Simulation summary

[DFT (r2SCAN)] Tc3C2 (P-6m2): compression modulus = 372 GPa
[hybrid DFT (HSE06)] ordered In0.5Al0.5SiSe3 (P4/mbm): calculated bandgap = 1.6 eV
[r2SCAN+rVV10] ScRu2Sb (Fm-3m): E_form = -0.7 eV atom⁻¹
[DFT (r2SCAN)] Li3Al2SbTe2Br2 (I-4m2): r2SCAN high-frequency relative permittivity = 4.95